Computed values

When Ba2UNiO6 in Fm-3m is calculated with HSE06, the Hill shear modulus is 57.83 GPa, the E_VRH is 150.1 GPa, the C11 is 189.0 GPa, the C12 is 90.71 GPa, the C44 is 64.46 GPa and the maximum atom-resolved spin moment is 1.716 Bohr magnetons.